Computed values

## silver zinc vanadium oxide (AgZnVO4) (space group No. 82)
WC results
remark: doubtful
CBM effective mass: 0.83 m0

## Cl5Cs2OSb (space group No. 107)
DFT-PBEsol results
CBM effective mass: 0.66 m0